La2GeI2 (R-3m) was studied in rVV10 (remark: doubtful), where its hole effective mass (harmonic mean over directions) equals 0.443 m_e.

InAlGa3Sb5 (indium aluminum gallium antimonide) (Cm) was studied in r2SCAN+D4, where its hole effective mass (harmonic mean over directions) equals 0.081 m_e and its median energy of optical transitions equals 3.355 eV.